DFT results

DFT-r2SCAN predicts that Co₂Fe₈Si (C2/m) has a highest magnetic moment on any atom of 2.83 μ_B, a magnetization of 2.25 T, a magnitude of the spin polarization at the Fermi level of 31 % and an energy advantage of parallel spin alignment over the best alternative arrangement of 57 meV per magnetic atom.

DFT-r2SCAN predicts that Lu₁₅O₄₈TaTcW₇ (P1) (remark: the magnetic order is undecided) has a magnetic moment of 0.04 μ_B/atom.

r2SCAN+rVV10 predicts that GaRbSe₃ (P2₁/c) has a Debye velocity vD of 1.25 km s⁻¹, a maximum speed of sound in any direction of 2.70 km s⁻¹, a min. single-crystal sound speed (all directions) of 0.50 km s⁻¹, a characteristic acoustic impedance of the polycrystalline material of 9.9 MRayl and a minimum lattice thermal conductivity at 300 K (Cahill model) of 0.26 W/m-K.

G₀W₀@r2SCAN predicts that S₃SiSn (P1) has a bandgap calculated with G0W0 of 2.99 eV.

HSE06 with spin-orbit coupling where it matters, at 300 K gives As₁₂Ga₁₄InSb₃ (I4̄) (carriers: electrons) an n-type DOS effective mass md* at the HSE06 level of 0.06 mₑ.

DFT-r2SCAN predicts that a (101̄1) slab of B₃Ir₃Ru₂ (P6̄m2) has a surface energy σ of 2.49 J m⁻².

r2SCAN+rVV10 predicts that Hf₅S₁₄Se₁₂Ti₈ (P3̄m1) (remark: the magnetic order is undecided) has a highest magnetic moment on any atom of 0.09 μ_B, a magnetization of 0.00 T, a magnitude of the spin polarization at the Fermi level of 51 % and an energy advantage of parallel spin alignment over the best alternative arrangement of 2 meV per magnetic atom.

DFT-r2SCAN predicts that Ga₂₃Ru₈Zn (C2/m) has a ΔEf of -0.37 eV/atom.

DFT-HSE06 gives AlGe₂Mg₂P₅ (C222₁) a calculated minimum vertical gap between the valence and conduction bands of 2.27 eV and a calculated band gap including spin-orbit coupling of 2.10 eV.

r2SCAN+rVV10 predicts that Sb₂TlZn₂ (I4cm) has a magnetic moment of 0.00 μ_B/atom.

DFT-r2SCAN gives Ca4Ga7AlO16 (P21) a ΔEf of -2.57 eV/atom.

r2SCAN+U predicts that BiCa₇Cu₁₆O₃₂ (P4̄) has a modulus of rigidity (G) of 57 GPa and a Young modulus of 150 GPa.

DFT-PBEsol gives Ba2Ti3TaAs4O2 (Cmmm) a surface energy γ of the lowest-energy face in its most stable termination of 0.50 J m⁻².

DFT-r2SCAN gives the (10-10) surface of ThAl3 (P63/mmc) a surface energy σ of 1.26 J m⁻².

the study of adsorption in HSE06+D4 (starting from r2SCAN's structures) gives a (102) slab of Al₂GeP₄Zn (I4̄2m) (slab: large) a ΔE_ads of H (HSE06-D4) of -0.29 eV.

DFT-r2SCAN gives Co₄Mg₃MnNi (Imma) a ΔEf of -0.01 eV/atom.

r2SCAN, with the LDA for the positron gives calcite-type vanadium borate a bulk positron lifetime of 136 ps.

DFT-r2SCAN gives thallium bismuth sulfide (R3̄m) a D_calc of 7.24 g/cm^3 and a signed distance to the hull of all other phases (positive above) of -20 meV per atom.

the study of a defect (r2SCAN+rVV10, against HSE06's band edges, with one trapped carrier's self-interaction removed) predicts that H in an interstitial position (Hᵢ) in AlI₈Nb (Cmcm) has a defect formation energy (DFE) with EF at the center of the band gap, under defect-favoring growth conditions of 1.16 eV.

DFT-r2SCAN predicts that the (21-34) surface of Sc3GaO6 (R-3) has an ionization potential (IP) of 5.66 eV.

r2SCAN+rVV10 predicts that ordered Na₀.₅Li₀.₅BiSe₂ (R3̄m) has a mean atomic volume of 25.1 Å^3/atom.

DFT-HSE06 predicts that Ba₂IO₄P (Pbcm) has a calculated minimum vertical gap between the valence and conduction bands of 5.29 eV.

DFT-r2SCAN predicts that AlFe₃Mn (P2₁/c) has a D_calc of 6.58 g/cm^3, a signed distance to the hull of all other phases (positive above) of 66 meV per atom, a cohesive energy of the solid of 4.25 eV/atom and an electronic density of states at the Fermi level N(EF) of 0.56 per eV per atom.

the study of a defect (r2SCAN+rVV10, against HSE06's band edges) gives H in an interstitial position (Hᵢ) in As₆Be₃Ge₂Si (Pna2₁) a defect formation energy (DFE) with EF at the center of the band gap, under defect-favoring growth conditions of 1.76 eV.